DFT results

Within PBEsol, Pd9Al2Cd (#164) (at the lattice parameters of Pd9CdIn2) is found to have a DOS near E_F (about ±0.4 eV) of 0.854 states/eV per atom.